| crystal | system | method | remark | result |
|---|---|---|---|---|
| bare Ta(110) | ordered monolayer of the phosphonic acid C10H6F17O3P (R-PO(OH)2 → RPO3* + H2, R = 1H,1H,2H,2H-perfluorodecyl), 2.61 molecules per nm², 1 per cell | rev-vdW-DF2 | this kind of calculation missed its lab check; such changes were mostly too negative | work function change upon coating -1.40 eV |
| bare Al(111) | N atom (in C6H18N3Sn; bonded to 2 C and Sn) of reacted Sn(NMe2)4 (split into C6H18N3Sn (on Al) and C2H6N (on Al)), coverage 0.91 per nm² | RPBE ΔSCF on r²SCAN+rVV10 geometries | not checked against measurements; other products may be lower; the hole is probably overscreened in this small cell; a charge-transfer final state, so the main line may lie higher | vacuum-referenced N 1s binding-energy shift (using the adsorbate-free surface work function) relative to N bonded to 2 C and Sn in gaseous Sn(NMe2)4 -1.61 eV |
| ZrO₂(1̄11) (monoclinic, clean surface) | surface O atom (bonded to 2 Zr, and to Ta of the adsorbate; 0.1 Å above the adsorbate-free surface's top heavy atom) beside reacted Ta(NtBu)(NEt2)3 (split into C12H29N3Ta (on O and Zr) and C4H10N (on Zr)), surface coverage 0.56 nm⁻² | r²SCAN+rVV10 | other products may be lower | shortest O–Zr bond length 2.17 Å; longest O–Zr bond 2.31 Å; surface–adsorbate O–Ta bond length 1.86 Å |
| reaction of MoO₂Cl₂ with PH₃ to form MoO₂(PH₂)Cl and HCl in the gas phase | - | ωB97X-D3(BJ) | - | entropy of activation at 298 K with respect to the free reactants (singlet channel, 1 bar standard state) -141.1 J/(mol K); ZPE(TS) − ΣZPE(isolated reactants) for the singlet path -2.7 kJ mol⁻¹ |